Compound, Space group, Case, Method, Mean tensile surface stress (τ11 + τ22)/2 [N/m]
AsBaCu, "P63/mmc, no. 194", "(0001) surface, a half layer of Ba termination above CuAs", r²SCAN+rVV10, 0.7